DFT results

Q: What does DFT-HSE06 give for a Ga dangling bond (backed by three N) with added NH2 near the interface of Al2SiO5 on GaN(0001) (0.8 Å inside GaN from interface 1, Al2SiO5/GaN on the (0001) Ga face) (remark: one site in one model; the site was built around H, so may be tight; a lower structure may be missing; its depth differs with its charge; not checked against measurements)?
A: The NH2 binding energy (positive = bound) vs. the free radical, charge state +1 before and after is 0.16 eV.

Q: What does DFT-HSE06 give for a Ga dangling bond (backed by two As and one O) with added NH2 near the interface of Al2O3 on cation-terminated In0.5Ga0.5As(001) (0.3 Å deep in In0.5Ga0.5As, measured from interface 2, its cation-terminated (001) bottom face adjoining Al2O3) (remark: one site in one model; the site was built around H, so may be tight; a lower structure may be missing; the passivant also bonds to other atoms; not checked against measurements)?
A: The NH2 binding energy (positive = bound) vs. the free radical, charge state 0 before and after is 3.34 eV, the E_b(NH2) relative to the isolated NH2 radical, E_b > 0 if bound, E_F = E_V of In0.5Ga0.5As is 2.17 eV, the ΔE_b (positive if bound) vs. free •NH2, E_F = (E_VBM + E_CBM)/2 of In0.5Ga0.5As is 2.43 eV and the binding energy (bound if positive) w.r.t. the free NH2 radical, n-type limit with E_F at the CBM of In0.5Ga0.5As is 2.69 eV.